Computed values

At the HSE06+D3 level, C₅H₁₄ClN₃ (P2₁/c, No. 14) (external pressure of 8 GPa) shows a theoretical electronic band gap of 5.71 eV.
At the rVV10 level, SbAgSe₂ (R3̄m, No. 166) shows a theoretical electronic band gap of 0.00 eV. In the lab, SbAgSe2 (Fm-3m) shows a band gap of 0.58 eV (298 K).
According to WC, hafnium zirconium nitride (Hf₂Zr₃N₄) (P3̄m1, No. 164) has a theoretical electronic band gap of 0.00 eV.
According to GW (G0W0@PBE), zinc-blende AlAs (F-43m) has a theoretical electronic band gap of 2.02 eV. Measurements on AlAs (F-43m) find a band gap of 2.2 eV (zinc blende, 300 K).